intermetallic YAuIn3 (I4mm)
functional: r2SCAN meta-GGA
4d orbital population per Y atom (occupied states): 1.9
band center ε_4d − E_F of occupied Y states: -2.35 eV
5d orbital population per Au atom (occupied states): 9.5
band center ε_5d − E_F of occupied Au states: -5.52 eV
5s orbital population per In atom (occupied states): 1.1
band center ε_5s − E_F of occupied In states: -6.28 eV

Ni5O8 (nickel oxide) (R-3m)
functional: r2SCAN+U
3d orbital population per Ni atom (occupied states): 8.1
VBM-referenced center of mass of the occupied Ni 3d partial DOS: -3.43 eV
2p orbital population per O atom (occupied states): 4.9
VBM-referenced center of mass of the occupied O 2p partial DOS: -3.55 eV

intermetallic Mg3In2Sn3 (C2)
functional: r2SCAN meta-GGA
5p orbital population per Sn atom (occupied states): 2.9
band center ε_5p − E_F of occupied Sn states: -2.89 eV

TlAmTe2 (R-3m)
functional: r2SCAN+rVV10
6s orbital population per Tl atom (occupied states): 1.9
band center ε_6s − E_F of occupied Tl states: -4.64 eV
6p orbital population per Tl atom (occupied states): 1.1
6d orbital population per Am atom (occupied states): 2.0
5f orbital population per Am atom (occupied states): 6.6
band center ε_5f − E_F of occupied Am states: -0.64 eV

NdNi12B6 (neodymium nickel boride) (Cmc21)
functional: r2SCAN meta-GGA
5d orbital population per Nd atom (occupied states): 2.1
band center ε_5d − E_F of occupied Nd states: -3.04 eV
3d orbital population per Ni atom (occupied states): 8.8
band center ε_3d − E_F of occupied Ni states: -2.41 eV
2p orbital population per B atom (occupied states): 2.7
band center ε_2p − E_F of occupied B states: -4.56 eV

Cs2TlAsCl6 (P21/c)
functional: r2SCAN+rVV10
5p orbital population per Cs atom (occupied states): 6.0
VBM-referenced center of mass of the occupied Cs 5p partial DOS: -8.37 eV
6s orbital population per Tl atom (occupied states): 1.9
VBM-referenced center of mass of the occupied Tl 6s partial DOS: -4.44 eV
6p orbital population per Tl atom (occupied states): 0.9
4s orbital population per As atom (occupied states): 1.9

LaPd2In3 (P6/mmm)
functional: r2SCAN meta-GGA
5d orbital population per La atom (occupied states): 2.0
band center ε_5d − E_F of occupied La states: -1.90 eV
4f orbital population per La atom (occupied states): 0.1
band center ε_4f − E_F of occupied La states: -1.57 eV
4d orbital population per Pd atom (occupied states): 9.3
band center ε_4d − E_F of occupied Pd states: -3.00 eV

PbMoBr6 (C2/m)
functional: r2SCAN+U+rVV10
6s orbital population per Pb atom (occupied states): 1.8
VBM-referenced center of mass of the occupied Pb 6s partial DOS: -6.93 eV
6p orbital population per Pb atom (occupied states): 1.5
4d orbital population per Mo atom (occupied states): 4.6
VBM-referenced center of mass of the occupied Mo 4d partial DOS: -2.76 eV
4p orbital population per Br atom (occupied states): 5.3

intermetallic FeCo6Ga5 (Cmmm)
functional: r2SCAN meta-GGA
3d orbital population per Fe atom (occupied states): 6.6
band center ε_3d − E_F of occupied Fe states: -3.38 eV
3d orbital population per Co atom (occupied states): 8.0
band center ε_3d − E_F of occupied Co states: -1.93 eV
4s orbital population per Ga atom (occupied states): 1.1
band center ε_4s − E_F of occupied Ga states: -7.74 eV

LiNpZrSe4 (lithium neptunium zirconium selenide) (Imma)
functional: r2SCAN+rVV10
6d orbital population per Np atom (occupied states): 2.0
5f orbital population per Np atom (occupied states): 4.2
band center ε_5f − E_F of occupied Np states: -0.74 eV
4d orbital population per Zr atom (occupied states): 2.6
4p orbital population per Se atom (occupied states): 4.6
band center ε_4p − E_F of occupied Se states: -3.19 eV

Sc3V2Si3 (scandium vanadium silicide) (P63/mcm)
functional: r2SCAN meta-GGA
3d orbital population per Sc atom (occupied states): 2.0
band center ε_3d − E_F of occupied Sc states: -1.48 eV
3d orbital population per V atom (occupied states): 3.9
band center ε_3d − E_F of occupied V states: -1.55 eV
3p orbital population per Si atom (occupied states): 3.2
band center ε_3p − E_F of occupied Si states: -2.72 eV

intermetallic TiCoPtAl (F-43m)
functional: r2SCAN meta-GGA
3p orbital population per Al atom (occupied states): 2.7
band center ε_3p − E_F of occupied Al states: -3.99 eV

intermetallic BaSrGa3 (Cmcm)
functional: r2SCAN meta-GGA
5p orbital population per Ba atom (occupied states): 5.9
band center ε_5p − E_F of occupied Ba states: -14.04 eV
4s orbital population per Ga atom (occupied states): 1.2
band center ε_4s − E_F of occupied Ga states: -6.15 eV
4p orbital population per Ga atom (occupied states): 2.7
band center ε_4p − E_F of occupied Ga states: -1.90 eV

Sc6Ge2SiSe3 (C2/m)
functional: r2SCAN meta-GGA
3d orbital population per Sc atom (occupied states): 1.8
band center ε_3d − E_F of occupied Sc states: -2.31 eV
4s orbital population per Ge atom (occupied states): 1.5
band center ε_4s − E_F of occupied Ge states: -8.19 eV
4p orbital population per Ge atom (occupied states): 3.4
band center ε_4p − E_F of occupied Ge states: -1.68 eV

intermetallic NbVRhPt (Pmmm)
functional: r2SCAN meta-GGA
4d orbital population per Nb atom (occupied states): 4.2
band center ε_4d − E_F of occupied Nb states: -2.87 eV
3d orbital population per V atom (occupied states): 3.8
band center ε_3d − E_F of occupied V states: -1.83 eV
4d orbital population per Rh atom (occupied states): 8.2
band center ε_4d − E_F of occupied Rh states: -3.12 eV

AgB2S4O16 (P-1)
functional: r2SCAN meta-GGA
2p orbital population per O atom (occupied states): 4.8
VBM-referenced center of mass of the occupied O 2p partial DOS: -3.38 eV